Computed values

Zn on Si's site in β-Si3N4 in P63/m (net spin 1 μB at charge -1 and 0 μB at charge -2) was studied in hybrid DFT (HSE06) (remark: such energies were too low in their lab check), where its vertical transition energy for radiative electron capture, initial charge state -1 equals 3.41 eV, its vertical photoionization energy for electron emission from charge state -2 equals 5.02 eV, its vertical emission energy for radiative capture of a hole by the defect in charge state -2 equals 0.75 eV and its Franck-Condon photoionization energy for hole release from charge -1 equals 2.36 eV.
Within DFT (r2SCAN), an In atom (with a share of the trapped electrons; neighbours O at 2.11, 2.15 and 2.20 Å; nearest metal Ga at 2.62 Å; 1.71 Å from the defect) at an O vacancy (charge 0; the missing O was bonded to 2 In and 1 Ga; nearest metals Ga at 1.5 Å, In at 1.7 Å, In at 2.7 Å, Ga at 3.1 Å and Ga at 3.2 Å) in a-In-Ga-O (cation ratio In:Ga = 1:1) (remark: such values missed their lab check, which had only other elements; a learned potential made the glass) is found to have a ¹¹⁵In nuclear quadrupole coupling constant (C_Q) of -286 MHz and an EFG asymmetry parameter η of 0.33.
A surface Ir atom (bonded to 9 Ir, and to Co of the adsorbate; level with the adsorbate-free surface's top heavy atom) beside intact adsorbed CoCp(CO)2 on bare Ir(111) (coverage 0.98 per nm²) was studied in RPBE ΔSCF on r2SCAN+rVV10 geometries (remark: its lab check passed, but had no case like this; partly dissociated, with a bond stretched by over 18%; at best metastable, as a reacted form is lower), where its BE(Ir 4f7/2) relative to the Fermi edge with single-line experimental calibration equals 60.37 eV and its XPS chemical shift of Ir 4f7/2 from the substrate component equals -0.44 eV.
one Al atom on free-standing graphene with a four-atom vacancy (one C plus its three nearest neighbours removed) whose 6 rim atoms each carry one H (as adsorbed) was studied in r2SCAN+rVV10, where its Bader charge of Al equals 0.81 e, its Hirshfeld moment on Al equals 0.01 μ_B, its total spin magnetic moment equals 1 μ_B and its shortest Al–C interatomic distance equals 2.40 Å.
The reaction [C5H7O2]* + Hf(NEtMe)4 → NEtMe* + [C5H7O2]Hf(NEtMe)3* (Hf(NEtMe)4 = tetrakis(ethylmethylamido)hafnium) at a full inhibitor layer of acetylacetone (enol) (bound by Hacac → C5H7O2* + ½ H2; 2.7 per nm²) on bare W(110) (1.48 nm² cell, gas at 10 Pa) was studied in transition-state theory on r2SCAN+rVV10 (remark: not checked against measurements; from a constrained structure, not a true saddle; with estimated vibrations), where its log10 of the pre-exponential factor for the reaction from the adsorbed state in s⁻¹ at 250 °C equals 9.4 and its common logarithm of the forward reaction rate coefficient (per second, from the adsorbed state) at 250 °C equals -36.6.
AlI₂⁻ formation by electron attachment to gas-phase AlBrI₂ with loss of a neutral bromine atom was studied in r2SCAN-D4//ωB97X-D3(BJ) (remark: not checked against measurements), where its thermochemical threshold Eth(0 K) equals 1.65 eV.
Within DFT-LDA, rutile TiO2 ((110) film strained 50% of the way to the lattice of IrO2, space group Cmm2, the ideal rutile cell's axes a ≤ b) (remark: the same calculation in PBEsol on the r2SCAN+rVV10 structure missed its lab check) is found to have an optical dielectric constant ε_opt (E ∥ a) of 7.61, a high-frequency relative permittivity ε∞ in the b direction of 7.61 and an optical dielectric constant along the c axis of 8.43.
The (S_{O} + N_{O}) complex in α-quartz silica (q = 0, point group C1) was studied in HSE06 at r2SCAN's lattice, where its mean N–Si distance (defect N to 2 Si neighbours) equals 1.685 Å.
A C atom (in C3H6O2; bonded to 3 H and C) of reacted EtCOOH (inserted into a surface Si-Si bond) on Si(100)-(2×1) with one OH and one H coadsorbed on each dimer in a non-alternating arrangement along the row (coverage = 0.85/nm2) was studied in r2SCAN on r2SCAN+rVV10 geometries (remark: other products may be lower), where its Q_Bader of C (ground state) equals -0.06 e, its Bader atomic charge q(C) in the core-hole final state, hole charge counted equals -1.10 e and its ΔN_Bader of the adsorbate (core-hole state minus ground state, overestimates charge transfer) equals 0.16.
Within r2SCAN-D4//ωB97X-D3(BJ), the gas-phase abstraction SiH(N(CH3)2)3 + H → Si(N(CH3)2)3 + H2 is found to have a ΔHr(T = 298 K) of -56.0 kJ mol⁻¹.
Within PBEsol on rescaled r2SCAN geometries, a free-standing (110) slab, 0.62 nm thick, of RuSi (ruthenium monosilicide) in Pm3̄m (3 monolayers, 300 K, transport along [001]) (remark: not checked against measurements) is found to have a conductance per unit width in the ballistic limit of 8.17 G₀/nm, a ballistic conductance per unit cross-sectional area of 1.03 ×10¹⁵ S/m², a per-area ballistic conductance ratio (G/A)/(G/A)_bulk of 2.26 and a bulk-normalized conductivity (CRTA, same τ as bulk) of 1.23.
polar Pca2₁ Hf₀.₅Zr₀.₅O₂ containing Ca on 9.38% of cation sites together with compensating O-site vacancies on 4.69% of O sites (fully relaxed, one Zr₁₅Hf₁₄Ca₃O₆₁ SQS, uniform shift-across (SA) switching path through Pbcm, O passing through the cation planes) was studied in DFT (r2SCAN) (remark: the same calculation in r2SCAN+rVV10 missed its lab check; a more distorted form of the stress-free polar phase is lower; real films switch at far lower fields), where its forward intrinsic coercive field (maximum-slope estimate from the switching path) equals 23.8 MV/cm and its backward-switching intrinsic Ec, from the steepest gradient of the energy–polarization path equals 19.2 MV/cm.
gaseous AlH2Cl⁻ (doublet, anion of: chlorodihydridoaluminium) was studied in ωB97X-D3(BJ), where its stockholder (Hirshfeld) charge on Al equals -0.11 e, its Hirshfeld charge per H atom equals -0.24 e, its stockholder (Hirshfeld) charge on Cl equals -0.41 e, its Hirshfeld Nα − Nβ for the Al atom equals 0.82, its Hirshfeld spin population on each H atom equals 0.06 and its Hirshfeld Nα − Nβ for the Cl atom equals 0.07.
Within DFT (r2SCAN), wurtzite AlN with Gd on 8.33% of the cation sites ((0001) film at +3% biaxial strain, one quasi-random Al44Gd4N48 cell, uniform polarization reversal through the layered hexagonal structure) is found to have a c-axis spontaneous polarization, half the polarization change on switching of 112.9 μC/cm2.
A vacancy of O in α-Al2O3 in R-3c (net spin 0 μB at charge 0 and 1 μB at charge -1) was studied in DD-r2SCAN (remark: one charge is never the lowest (negative U); from an extrapolated curve; such barriers missed their lab check, and real ones can be far lower), where its classical electron capture barrier at charge 0 from the configuration coordinate diagram equals 0.07 eV and its Marcus activation energy for electron capture by the defect in charge state 0 equals 0.08 eV.
polar orthorhombic ZrO₂ (space group Pca2_1) with 6.25% of the cations replaced by Y and 6.25% by Ta (film constrained in plane to the (001) net of the polar phase, biaxially strained by +2%, own lowest-energy orientation, alloy modeled by one Zr₂₈Y₂Ta₂O₆₄ SQS) was studied in DFT-LDA (remark: not checked against measurements), where its shortest lattice parameter of the pseudocubic cell equals 4.953 Å, its bpc (apc ≤ bpc ≤ cpc) equals 5.124 Å and its longest cell edge in the pseudocubic setting equals 5.320 Å.